Computed values

AlN (aluminum nitride) (space group P6_3mc), ordered substitutional alloy with Bi occupying 1/8 of the N sites, WZ structure, P3m1 Al8N7Bi cell, charge state q = 0, tension ∥ [0001], other σij = 0 by r²SCAN => bond distance r_Al–N (bond with the largest elongation, ε_tensile = 9.4%) 2.399 angstrom, bond distance r_Al–N (bond with the largest elongation, ε_tensile = 10%) 2.441 angstrom